Computed values

r2SCAN predicts that the Al–Ga complex (Al(Sn)–Ga(Sn)) in rutile SnO₂ in No. 136 (lowest-energy structure taken separately for each charge) (remark: the supercell may bias an open shell's anisotropy; not checked against measurements) has a minimum eigenvalue of the elastic dipole tensor P(q = -1), electron chemical potential at the VBM (positive for a defect that expands the host) of -21.4 eV, a second-largest principal value of the elastic dipole tensor Pij at q = -1 with the Fermi level at the valence band edge (positive sign for expansion) of -16.3 eV and a highest principal component of the elastic dipole tensor, P_max (charge state -1, Fermi level at the valence band maximum, positive for expansion of the host) of -10.7 eV.

HSE06 gives Cl on O's site next to La on Zr's site in monoclinic ZrO2 in P21/c (in its lowest form at each charge) (remark: the supercell may bias an open shell's anisotropy; unreliable, as a carrier is only weakly bound; not checked against measurements) a minimum eigenvalue of the elastic dipole tensor P(q = -1), electron chemical potential at the VBM (positive for a defect that expands the host) of 14.0 eV, a second-largest principal value of the elastic dipole tensor Pij at q = -1 with the Fermi level at the valence band edge (positive sign for expansion) of 27.5 eV and a highest principal component of the elastic dipole tensor, P_max (charge state -1, Fermi level at the valence band maximum, positive for expansion of the host) of 37.8 eV.

HSE06 gives the Lu–Li complex (Lu(Hf)–Liᵢ) in monoclinic HfO₂ in No. 14 (lowest-energy structure taken separately for each charge) (remark: not checked against measurements) an algebraically smallest eigenvalue of Pij, the elastic dipole tensor, in the 0 charge state (positive if the crystal expands) of 4.4 eV, a middle principal value of the elastic dipole tensor Pij at q = 0 (positive = expands the crystal) of 8.4 eV and a highest principal component of the elastic dipole tensor, P_max (charge state 0, positive for expansion of the host) of 13.7 eV.

r2SCAN gives an interstitial Ar atom in anatase (TiO₂) (most stable configuration on the diffusion path) (remark: a rival form or path lies close; not checked against measurements) an algebraically smallest eigenvalue of Pij, the elastic dipole tensor, in the 0 charge state (positive if the crystal expands) of 11.8 eV, a middle principal value of the elastic dipole tensor Pij at q = 0 (positive = expands the crystal) of 12.8 eV and a highest principal component of the elastic dipole tensor, P_max (charge state 0, positive for expansion of the host) of 15.5 eV.

DD-r²SCAN gives the C–Si complex (C(N)–Si(B)) in cubic BN (lowest-energy structure taken separately for each charge) (remark: not checked against measurements) a minimum eigenvalue of the elastic dipole tensor P(q = +1), electron chemical potential at the VBM (positive for a defect that expands the host) of 16.1 eV, a second-largest principal value of the elastic dipole tensor Pij at q = +1 with the Fermi level at the valence band edge (positive sign for expansion) of 23.9 eV and a highest principal component of the elastic dipole tensor, P_max (charge state +1, Fermi level at the valence band maximum, positive for expansion of the host) of 23.9 eV.

HSE06 predicts that the Al–Mg complex (Al(Si)–Mg(Si)) in β-Si₃N₄ (lowest-energy structure taken separately for each charge) (remark: the supercell may bias an open shell's anisotropy; not checked against measurements) has an algebraically smallest eigenvalue of Pij, the elastic dipole tensor, in the 0 charge state (positive if the crystal expands) of 8.9 eV, a middle principal value of the elastic dipole tensor Pij at q = 0 (positive = expands the crystal) of 13.7 eV and a highest principal component of the elastic dipole tensor, P_max (charge state 0, positive for expansion of the host) of 29.5 eV.

HSEsol gives Pd substituting for Zn in wurtzite ZnO in No. 186 (lowest-energy structure taken separately for each charge) (remark: not checked against measurements) a minimum eigenvalue of the elastic dipole tensor P(q = +1), electron chemical potential at the VBM (positive for a defect that expands the host) of 5.5 eV, a second-largest principal value of the elastic dipole tensor Pij at q = +1 with the Fermi level at the valence band edge (positive sign for expansion) of 7.0 eV and a highest principal component of the elastic dipole tensor, P_max (charge state +1, Fermi level at the valence band maximum, positive for expansion of the host) of 7.0 eV.

HSE06 predicts that Si on Ga's site next to interstitial N in wurtzite GaN in P63mc (in its lowest form at each charge) (remark: the pair may not be bound; not checked against measurements) has a minimum eigenvalue of the elastic dipole tensor P(q = +2), electron chemical potential at the VBM (positive for a defect that expands the host) of 7.8 eV, a second-largest principal value of the elastic dipole tensor Pij at q = +2 with the Fermi level at the valence band edge (positive sign for expansion) of 9.1 eV and a highest principal component of the elastic dipole tensor, P_max (charge state +2, Fermi level at the valence band maximum, positive for expansion of the host) of 17.0 eV.

r2SCAN predicts that the Ga–vacancy complex (Ga(Si)–V(Si)) in diamond cubic Si in No. 227 (lowest-energy structure taken separately for each charge) has a minimum eigenvalue of the elastic dipole tensor P(q = +1), electron chemical potential at the VBM (positive for a defect that expands the host) of -2.7 eV, a second-largest principal value of the elastic dipole tensor Pij at q = +1 with the Fermi level at the valence band edge (positive sign for expansion) of -2.7 eV and a highest principal component of the elastic dipole tensor, P_max (charge state +1, Fermi level at the valence band maximum, positive for expansion of the host) of -1.5 eV.

r2SCAN predicts that the As–S complex (As(Ge)–S(Ge)) in diamond-cubic Ge in No. 227 (lowest-energy structure taken separately for each charge) has a minimum eigenvalue of the elastic dipole tensor P(q = +1), electron chemical potential at the VBM (positive for a defect that expands the host) of -2.4 eV, a second-largest principal value of the elastic dipole tensor Pij at q = +1 with the Fermi level at the valence band edge (positive sign for expansion) of -2.4 eV and a highest principal component of the elastic dipole tensor, P_max (charge state +1, Fermi level at the valence band maximum, positive for expansion of the host) of 11.7 eV.

DD-r²SCAN predicts that the F–N complex (F(O)–N(O)) in cubic Sc₂O₃ in No. 206 (lowest-energy structure taken separately for each charge) (remark: the supercell may bias an open shell's anisotropy; not checked against measurements) has a minimum eigenvalue of the elastic dipole tensor P(q = -1), electron chemical potential at the VBM (positive for a defect that expands the host) of 5.9 eV, a second-largest principal value of the elastic dipole tensor Pij at q = -1 with the Fermi level at the valence band edge (positive sign for expansion) of 7.8 eV and a highest principal component of the elastic dipole tensor, P_max (charge state -1, Fermi level at the valence band maximum, positive for expansion of the host) of 10.1 eV.

DD-r²SCAN gives the C–Mg complex (C(O)–Mg(Hf)) in HfZrO₄ in No. 7 (ordered phase of the alloy, minimum-energy defect configuration at each q) (remark: not checked against measurements) a minimum eigenvalue of the elastic dipole tensor P(q = +2), electron chemical potential at the VBM (positive for a defect that expands the host) of -1.0 eV, a second-largest principal value of the elastic dipole tensor Pij at q = +2 with the Fermi level at the valence band edge (positive sign for expansion) of 6.3 eV and a highest principal component of the elastic dipole tensor, P_max (charge state +2, Fermi level at the valence band maximum, positive for expansion of the host) of 11.5 eV.

HSEsol predicts that the Ca–Ti complex (Ca(Ga)–Ti(Ga)) in monoclinic Ga₂O₃ (lowest-energy structure taken separately for each charge) (remark: the supercell may bias an open shell's anisotropy; not checked against measurements) has a minimum eigenvalue of the elastic dipole tensor P(q = +1), electron chemical potential at the VBM (positive for a defect that expands the host) of 8.4 eV, a second-largest principal value of the elastic dipole tensor Pij at q = +1 with the Fermi level at the valence band edge (positive sign for expansion) of 13.9 eV and a highest principal component of the elastic dipole tensor, P_max (charge state +1, Fermi level at the valence band maximum, positive for expansion of the host) of 17.7 eV.

HSE06 gives the Y–vacancy complex (Y(Ca)–V(F)) in cubic CaF₂ (lowest-energy structure taken separately for each charge) (remark: not checked against measurements) an algebraically smallest eigenvalue of Pij, the elastic dipole tensor, in the 0 charge state (positive if the crystal expands) of 1.2 eV, a middle principal value of the elastic dipole tensor Pij at q = 0 (positive = expands the crystal) of 1.2 eV and a highest principal component of the elastic dipole tensor, P_max (charge state 0, positive for expansion of the host) of 2.1 eV.

HSE06 gives the Si–H complex (Si(B)–Hᵢ) in cubic BAs (lowest-energy structure taken separately for each charge) (remark: not checked against measurements) an algebraically smallest eigenvalue of Pij, the elastic dipole tensor, in the 0 charge state (positive if the crystal expands) of 8.6 eV, a middle principal value of the elastic dipole tensor Pij at q = 0 (positive = expands the crystal) of 17.3 eV and a highest principal component of the elastic dipole tensor, P_max (charge state 0, positive for expansion of the host) of 17.3 eV.

r2SCAN gives P on Si's site next to Sn on Si's site in α-quartz SiO2 in P3221 (in its lowest form at each charge) (remark: not checked against measurements) a minimum eigenvalue of the elastic dipole tensor P(q = +1), electron chemical potential at the VBM (positive for a defect that expands the host) of -3.8 eV, a second-largest principal value of the elastic dipole tensor Pij at q = +1 with the Fermi level at the valence band edge (positive sign for expansion) of 2.5 eV and a highest principal component of the elastic dipole tensor, P_max (charge state +1, Fermi level at the valence band maximum, positive for expansion of the host) of 3.8 eV.

HSE06 predicts that the S–vacancy complex (S(O)–V(O)) in cubic Y₂O₃ (most stable configuration on the diffusion path) (remark: a rival form or path lies close; not checked against measurements) has a minimum eigenvalue of the elastic dipole tensor P(q = +2), electron chemical potential at the VBM (positive for a defect that expands the host) of 1.7 eV, a second-largest principal value of the elastic dipole tensor Pij at q = +2 with the Fermi level at the valence band edge (positive sign for expansion) of 11.4 eV and a highest principal component of the elastic dipole tensor, P_max (charge state +2, Fermi level at the valence band maximum, positive for expansion of the host) of 17.1 eV.

DD-r²SCAN predicts that the Si–vacancy complex (Si(As)–V(Ga)) in zinc blende GaAs (lowest-energy structure taken separately for each charge) (remark: the pair may not be bound) has a minimum eigenvalue of the elastic dipole tensor P(q = -3), electron chemical potential at the VBM (positive for a defect that expands the host) of -9.5 eV, a second-largest principal value of the elastic dipole tensor Pij at q = -3 with the Fermi level at the valence band edge (positive sign for expansion) of -3.5 eV and a highest principal component of the elastic dipole tensor, P_max (charge state -3, Fermi level at the valence band maximum, positive for expansion of the host) of -3.5 eV.

HSE06 predicts that the Sc–vacancy complex (Sc(Mg)–V(Mg)) in MgO in No. 225 (lowest-energy structure taken separately for each charge) (remark: the supercell may bias an open shell's anisotropy; not checked against measurements) has a minimum eigenvalue of the elastic dipole tensor P(q = +1), electron chemical potential at the VBM (positive for a defect that expands the host) of 4.8 eV, a second-largest principal value of the elastic dipole tensor Pij at q = +1 with the Fermi level at the valence band edge (positive sign for expansion) of 5.8 eV and a highest principal component of the elastic dipole tensor, P_max (charge state +1, Fermi level at the valence band maximum, positive for expansion of the host) of 6.5 eV.

DD-r²SCAN predicts that the B–Li complex (B(Be)–Li(Be)) in bromellite (BeO) (lowest-energy structure taken separately for each charge) (remark: not checked against measurements) has a minimum eigenvalue of the elastic dipole tensor P(q = +1), electron chemical potential at the VBM (positive for a defect that expands the host) of 0.7 eV, a second-largest principal value of the elastic dipole tensor Pij at q = +1 with the Fermi level at the valence band edge (positive sign for expansion) of 4.4 eV and a highest principal component of the elastic dipole tensor, P_max (charge state +1, Fermi level at the valence band maximum, positive for expansion of the host) of 8.0 eV.

DD-r²SCAN gives the F–Ga complex (F(O)–Ga(Al)) in α-Al₂O₃ in No. 167 (lowest-energy structure taken separately for each charge) (remark: not checked against measurements) a minimum eigenvalue of the elastic dipole tensor P(q = +1), electron chemical potential at the VBM (positive for a defect that expands the host) of 2.3 eV, a second-largest principal value of the elastic dipole tensor Pij at q = +1 with the Fermi level at the valence band edge (positive sign for expansion) of 6.3 eV and a highest principal component of the elastic dipole tensor, P_max (charge state +1, Fermi level at the valence band maximum, positive for expansion of the host) of 12.0 eV.

HSE06 gives the C–Si complex (C(P)–Si(In)) in cubic InP in No. 216 (lowest-energy structure taken separately for each charge) an algebraically smallest eigenvalue of Pij, the elastic dipole tensor, in the 0 charge state (positive if the crystal expands) of -20.5 eV, a middle principal value of the elastic dipole tensor Pij at q = 0 (positive = expands the crystal) of -17.5 eV and a highest principal component of the elastic dipole tensor, P_max (charge state 0, positive for expansion of the host) of -17.5 eV.

HSE06 predicts that Si on Ga's site next to Si on Ga's site in zinc-blende GaP in F-43m (in its lowest form at each charge) (remark: not checked against measurements) has an algebraically smallest eigenvalue of Pij, the elastic dipole tensor, in the 0 charge state (positive if the crystal expands) of -6.6 eV, a middle principal value of the elastic dipole tensor Pij at q = 0 (positive = expands the crystal) of -4.8 eV and a highest principal component of the elastic dipole tensor, P_max (charge state 0, positive for expansion of the host) of 1.2 eV.

HSE06 predicts that the Hf–Hf complex (Hf(La)–Hf(La)) in hexagonal La₂O₃ in No. 164 (lowest-energy structure taken separately for each charge) (remark: depends on the cell's size; not checked against measurements) has a minimum eigenvalue of the elastic dipole tensor P(q = -2), electron chemical potential at the VBM (positive for a defect that expands the host) of -3.3 eV, a second-largest principal value of the elastic dipole tensor Pij at q = -2 with the Fermi level at the valence band edge (positive sign for expansion) of 3.6 eV and a highest principal component of the elastic dipole tensor, P_max (charge state -2, Fermi level at the valence band maximum, positive for expansion of the host) of 8.5 eV.

DD-r²SCAN predicts that the B–N complex (B(Si)–N(O)) in sinoite (Si₂N₂O) (lowest-energy structure taken separately for each charge) (remark: the supercell may bias an open shell's anisotropy; not checked against measurements) has an algebraically smallest eigenvalue of Pij, the elastic dipole tensor, in the 0 charge state (positive if the crystal expands) of -6.4 eV, a middle principal value of the elastic dipole tensor Pij at q = 0 (positive = expands the crystal) of -4.5 eV and a highest principal component of the elastic dipole tensor, P_max (charge state 0, positive for expansion of the host) of -3.6 eV.

r2SCAN gives a vacancy of Te next to a vacancy of Zn in ZnTe in F-43m (in its lowest form at each charge) (remark: not checked against measurements) a minimum eigenvalue of the elastic dipole tensor P(q = -2), electron chemical potential at the VBM (positive for a defect that expands the host) of -14.5 eV, a second-largest principal value of the elastic dipole tensor Pij at q = -2 with the Fermi level at the valence band edge (positive sign for expansion) of -8.7 eV and a highest principal component of the elastic dipole tensor, P_max (charge state -2, Fermi level at the valence band maximum, positive for expansion of the host) of -7.2 eV.

r2SCAN gives Cl on C's site next to N on C's site in 4H-SiC in P63mc (in its lowest form at each charge) (remark: not checked against measurements) an algebraically smallest eigenvalue of Pij, the elastic dipole tensor, in the 0 charge state (positive if the crystal expands) of 9.3 eV, a middle principal value of the elastic dipole tensor Pij at q = 0 (positive = expands the crystal) of 15.8 eV and a highest principal component of the elastic dipole tensor, P_max (charge state 0, positive for expansion of the host) of 32.7 eV.

PBEsol predicts that interstitial Cu in ZrSiO4 in I41/amd (in the lowest form on its migration path) (remark: the supercell may bias an open shell's anisotropy; not checked against measurements) has a minimum eigenvalue of the elastic dipole tensor P(q = +2), electron chemical potential at the VBM (positive for a defect that expands the host) of 6.8 eV, a second-largest principal value of the elastic dipole tensor Pij at q = +2 with the Fermi level at the valence band edge (positive sign for expansion) of 10.2 eV and a highest principal component of the elastic dipole tensor, P_max (charge state +2, Fermi level at the valence band maximum, positive for expansion of the host) of 13.4 eV.

r2SCAN predicts that C on N's site next to Ca on Al's site in wurtzite AlN in P63mc (in its lowest form at each charge) (remark: not checked against measurements) has an algebraically smallest eigenvalue of Pij, the elastic dipole tensor, in the 0 charge state (positive if the crystal expands) of 17.1 eV, a middle principal value of the elastic dipole tensor Pij at q = 0 (positive = expands the crystal) of 17.9 eV and a highest principal component of the elastic dipole tensor, P_max (charge state 0, positive for expansion of the host) of 22.7 eV.

DD-r²SCAN gives Zn on Ga's site next to a vacancy of Sb in zinc-blende GaSb in F-43m (in its lowest form at each charge) (remark: not checked against measurements) a minimum eigenvalue of the elastic dipole tensor P(q = +2), electron chemical potential at the VBM (positive for a defect that expands the host) of 7.3 eV, a second-largest principal value of the elastic dipole tensor Pij at q = +2 with the Fermi level at the valence band edge (positive sign for expansion) of 9.7 eV and a highest principal component of the elastic dipole tensor, P_max (charge state +2, Fermi level at the valence band maximum, positive for expansion of the host) of 9.7 eV.

r2SCAN gives a substitutional S impurity in face-centered cubic Al (remark: the same calculation in PBEsol missed its lab check) a lowest principal value of the force dipole tensor (positive when it dilates the crystal) of 2.5 eV, an intermediate principal elastic dipole component (sign convention: positive = expansive) of 4.6 eV and a largest principal value of the elastic dipole tensor (positive for lattice expansion) of 4.6 eV.

HSE06 gives interstitial Se in sphalerite ZnSe (lowest-energy structure taken separately for each charge) (remark: not checked against measurements) an algebraically smallest eigenvalue of Pij, the elastic dipole tensor, in the 0 charge state (positive if the crystal expands) of 8.5 eV, a middle principal value of the elastic dipole tensor Pij at q = 0 (positive = expands the crystal) of 11.6 eV and a highest principal component of the elastic dipole tensor, P_max (charge state 0, positive for expansion of the host) of 13.9 eV.